Computed values

Within r²SCAN, ScTi2B4C [R-3m] is found to have a shear modulus of 227 GPa and a Young's modulus of 514 GPa.

Within r²SCAN, cubic intermetallic TiVTc2 [Fm-3m] is found to have a shear modulus of 99 GPa and a Young's modulus of 261 GPa.